Computed values

When the reaction O-H* + RuO4 → O-RuO3(OH)* at a full inhibitor layer of trimethoxy(propyl)silane (bound by Si(nPr)(OMe)3 + H* → SiC5H13O2* + CH4O; 2.8 per nm²) on amorphous SiO2 with 4.1 OH per nm² (1.45 nm² cell) is calculated with optB88-vdW//r²SCAN+rVV10 (remark: not checked against measurements; an unconfirmed saddle; one patch of a glass that a learned potential made; the slab has a lower form), the transition-state energy (relative to the separated reactants) is 1.51 eV, the activation barrier (from the adsorbed state) is 1.95 eV and the shift of the transition-state energy by the inhibitor (inhibited less uninhibited surface, each at its best site) is 0.98 eV.
When the reaction [C4H9S]* + AlMe2(OiPr) → Me* + [C4H9S]AlMe(OiPr) (AlMe2(OiPr) = isopropoxodimethylaluminium) at a full inhibitor layer of butanethiol (bound by BuSH → C4H9S* + ½ H2; 5.7 per nm²) on clean (0001) facet of Ru (1.57 nm² supercell) is calculated with optB88-vdW//r²SCAN+rVV10 (remark: not checked against measurements; from a constrained structure, not a true saddle), the transition-state energy (relative to the separated reactants) is 1.80 eV and the activation barrier (from the adsorbed state) is 2.38 eV.
When the reaction N-H* + MoO2Cl2 → N-MoO2Cl* + HCl at a full inhibitor layer of methanesulfonic acid (bound by MeSO3H + NH2* → CH3SO3* + NH3; 3.4 per nm²), less one molecule per cell, on amorphous Si₃N₄ with 4.3 NH₂ and 4.3 NH per 100 Å² of surface (1.16 nm² supercell) is calculated with optB88-vdW//r²SCAN+rVV10 (remark: not checked against measurements; its edge-sharing tetrahedra may be unusually reactive; one patch of a glass that a learned potential made; the slab has a lower form), the transition-state energy (relative to the separated reactants) is 0.48 eV, the activation barrier (from the adsorbed state) is 1.60 eV, the reaction energy (from the separated reactants to the adsorbed products) is -0.23 eV and the reaction energy (from the separated reactants to the separated products) is 0.14 eV.